DFT results

Zn$_{2}$Y$_{6}$Ga$_{3}$Si (I4mm), in the unit cell of Mg$_{2}$Y$_{6}$Ga$_{3}$Si / GGA-PBEsol / density of states within about 0.4 eV of the Fermi level 0.592 states/eV per atom
Sr3Ca3Pt3Ag2Au (C2), -1.2% biaxial strain in the (100) plane / N12 / density of states within about 0.4 eV of the Fermi level 0.419 states/eV per atom / energy relative to the unstrained cell 2.649 meV/atom / mean in-plane stress, positive in tension -1.286 GPa
Y$_{3}$ZnIn$_{2}$ (P4/mmm) / r²SCAN / density of states within about 0.4 eV of the Fermi level 0.543 states/eV per atom / highest zone-centre vibration of the computed cell 189.4 cm⁻¹
TaVN$_{2}$ (P-6) / GGA-PBEsol / density of states within about 0.4 eV of the Fermi level 0.293 states/eV per atom / shear modulus (Hill average) 181.2 GPa / Young's modulus (Hill average) 456.9 GPa / elastic constant C11 536.6 GPa / elastic constant C12 233.2 GPa / elastic constant C13 160.8 GPa
Ta3HfV2C6 (P4mm) / optB88-vdW / density of states within about 0.4 eV of the Fermi level 0.484 states/eV per atom
Pt$_{6}$Cd$_{3}$Ag (Pm) / r²SCAN / density of states within about 0.4 eV of the Fermi level 0.505 states/eV per atom / shear modulus (Hill average) 52.34 GPa / Young's modulus (Hill average) 143.4 GPa / highest zone-centre vibration of the computed cell 205.7 cm⁻¹ / energy of mixing from Pt3Ag2 and Pt3Cd2 in the R-3m structure -16.82 meV/atom / Poisson's ratio (Hill average) 0.370
Ni$_{2}$PdSn (I4/mmm), in the unit cell of Ni$_{2}$AuSn / GGA-PBEsol / density of states within about 0.4 eV of the Fermi level 0.843 states/eV per atom
HfZr$_{3}$W$_{4}$N$_{4}$ (I4mm) / GGA-PBEsol / density of states within about 0.4 eV of the Fermi level 0.433 states/eV per atom / shear modulus (Hill average) 157.3 GPa / Young's modulus (Hill average) 397.5 GPa / elastic constant C11 535.3 GPa / elastic constant C12 112.7 GPa / elastic constant C13 175.1 GPa